Calculated properties

Task: estimate the strained cells' stresses (r2SCAN+rVV10) result for ZnPbTe2 in R3m, No. 160 (temperature: 600, bands: hse06, carriers: holes, doping: 19).
Answer: longitudinal modulus, as AMSET was given it 61 GPa

Task: estimate the strained cells' stresses (r2SCAN+rVV10) result for CdZn3BiSb7 in P21 (temperature: 600, bands: hse06, carriers: electrons, doping: 19).
Answer: longitudinal modulus, as AMSET was given it 71 GPa

Task: estimate the strained cells' stresses (r2SCAN) result for Zn11SiSb10 in P1, No. 1 (temperature: 600, bands: hse06, carriers: holes, doping: 19).
Answer: longitudinal modulus, as AMSET was given it 105 GPa

Q: What does strained cells' stresses (r2SCAN) give for stannite Ag2ZnSiSe4 in I-42m (temperature: 600, bands: hse06, carriers: holes, doping: 19)?
A: The longitudinal modulus, as AMSET was given it is 81 GPa.

Q: What does strained cells' stresses (r2SCAN) give for CdAg2GeS4 in Pna21, No. 33?
A: The longitudinal modulus, as AMSET was given it is 79 GPa.

Task: estimate the strained cells' stresses (r2SCAN) result for AuAgGeSe3 in Cc, No. 9 (temperature: 600, bands: hse06, carriers: electrons, doping: 19).
Answer: longitudinal modulus, as AMSET was given it 38 GPa

Task: estimate the strained cells' stresses (r2SCAN+rVV10) result for AuAgSiSe3 in Cc, No. 9.
Answer: longitudinal modulus, as AMSET was given it 61 GPa

Task: estimate the strained cells' stresses (r2SCAN) result for Li6LaSb3 in R-3m (temperature: 900, bands: hse06, carriers: electrons, doping: 19).
Answer: longitudinal modulus, as AMSET was given it 81 GPa

Q: What does strained cells' stresses (r2SCAN) give for AlAuZn2Te4 in I-42m, No. 121 (temperature: 600, bands: hse06, carriers: holes, doping: 19)?
A: The longitudinal modulus, as AMSET was given it is 83 GPa.

Task: estimate the strained cells' stresses (r2SCAN) result for scheelite-type lutetium vanadate in I41/a, No. 88.
Answer: longitudinal modulus, as AMSET was given it 255 GPa

Task: estimate the strained cells' stresses (r2SCAN+U+rVV10) result for ScCuRb2Cl6 in Fm-3m, No. 225 (temperature: 300, bands: hse06, carriers: electrons, doping: 19).
Answer: longitudinal modulus, as AMSET was given it 57 GPa

Task: estimate the strained cells' stresses (r2SCAN) result for GaBa3N3 in P21/c, No. 14 (temperature: 900, bands: hse06, carriers: electrons, doping: 19).
Answer: longitudinal modulus, as AMSET was given it 96 GPa

Q: What does strained cells' stresses (r2SCAN+rVV10) give for InScSe2 in R-3m, No. 166 (temperature: 600, bands: hse06, carriers: electrons, doping: 19)?
A: The longitudinal modulus, as AMSET was given it is 86 GPa.

Task: estimate the strained cells' stresses (r2SCAN+rVV10) result for alpha-stannous sulfide (temperature: 600, bands: hse06, carriers: holes, doping: 19).
Answer: longitudinal modulus, as AMSET was given it 62 GPa

Task: estimate the strained cells' stresses (r2SCAN) result for HgCu2SiTe4 in I-4, No. 82 (temperature: 600, bands: hse06, carriers: electrons, doping: 19).
Answer: longitudinal modulus, as AMSET was given it 84 GPa

Q: What does strained cells' stresses (r2SCAN) give for PbSnGeTe3 in Cm (temperature: 600, bands: hse06, carriers: holes, doping: 19)?
A: The longitudinal modulus, as AMSET was given it is 50 GPa.

Q: What does strained cells' stresses (r2SCAN+rVV10) give for GaAuZn2Te4 in I-42m, No. 121 (temperature: 600, bands: hse06, carriers: holes, doping: 19)?
A: The longitudinal modulus, as AMSET was given it is 86 GPa.

Task: estimate the strained cells' stresses (r2SCAN) result for ZrCuTlSe3 in Cmcm, No. 63 (temperature: 900, bands: hse06, carriers: holes, doping: 19).
Answer: longitudinal modulus, as AMSET was given it 71 GPa

Task: estimate the strained cells' stresses (r2SCAN+rVV10) result for MgBe3Te4 in Pmn21 (temperature: 300, carriers: holes, doping: 19).
Answer: longitudinal modulus, as AMSET was given it 93 GPa

Task: estimate the strained cells' stresses (r2SCAN) result for LaOS in Cmce, No. 64.
Answer: longitudinal modulus, as AMSET was given it 150 GPa

Task: estimate the strained cells' stresses (r2SCAN) result for PtTiSi in F-43m, No. 216 (temperature: 900, bands: hse06, carriers: holes, doping: 19).
Answer: longitudinal modulus, as AMSET was given it 283 GPa

Task: estimate the strained cells' stresses (r2SCAN+rVV10) result for In2TlKTeSe3 in P21, No. 4 (temperature: 600, bands: hse06, carriers: electrons, doping: 19).
Answer: longitudinal modulus, as AMSET was given it 49 GPa

Task: estimate the strained cells' stresses (r2SCAN) result for GaPON2 in P21, No. 4 (temperature: 300, bands: hse06, carriers: electrons, doping: 19).
Answer: longitudinal modulus, as AMSET was given it 181 GPa

Task: estimate the strained cells' stresses (r2SCAN) result for ScAgSe2 in R3m, No. 160 (temperature: 300, bands: hse06, carriers: holes, doping: 19).
Answer: longitudinal modulus, as AMSET was given it 87 GPa

Q: What does strained cells' stresses (r2SCAN) give for germanium(IV) oxide (GeO2) in I41/amd, No. 141 (temperature: 300, bands: hse06, carriers: electrons, doping: 19)?
A: The longitudinal modulus, as AMSET was given it is 333 GPa.

Q: What does strained cells' stresses (r2SCAN) give for UBiBaKO7 in Imma, No. 74 (temperature: 900, bands: hse06, carriers: electrons, doping: 19)?
A: The longitudinal modulus, as AMSET was given it is 163 GPa.

Q: What does strained cells' stresses (r2SCAN) give for SnGeSe2 in Cm, No. 8 (temperature: 900, bands: hse06, carriers: holes, doping: 19)?
A: The longitudinal modulus, as AMSET was given it is 57 GPa.

Task: estimate the strained cells' stresses (r2SCAN) result for GaKAs4 in Pnma, No. 62 (temperature: 900, bands: hse06, carriers: holes, doping: 19).
Answer: longitudinal modulus, as AMSET was given it 65 GPa

Task: estimate the strained cells' stresses (r2SCAN) result for PtI2 in Pnnm (temperature: 900, bands: hse06, carriers: electrons, doping: 19).
Answer: longitudinal modulus, as AMSET was given it 18 GPa

Task: estimate the strained cells' stresses (r2SCAN+rVV10) result for Cs3Bi in Fm-3m (temperature: 300, bands: hse06, carriers: electrons, doping: 19).
Answer: longitudinal modulus, as AMSET was given it 19 GPa

Task: estimate the strained cells' stresses (r2SCAN) result for stannite ZnCu2SiTe4 (temperature: 900, bands: hse06, carriers: electrons, doping: 19).
Answer: longitudinal modulus, as AMSET was given it 94 GPa

Task: estimate the strained cells' stresses (r2SCAN) result for ZnHgSe2 in Pna21, No. 33 (temperature: 900, bands: hse06, carriers: electrons, doping: 19).
Answer: longitudinal modulus, as AMSET was given it 84 GPa